- CsCuCdSeS [C2/m, monoclinic]: r²SCAN+rVV10 (remark: doubtful: the cell and its end members may not have kept one structure) enthalpy of mixing ΔH_mix from the Cmme end members CsCuCdSe2 and CsCuCdS2 3.516 meV/atom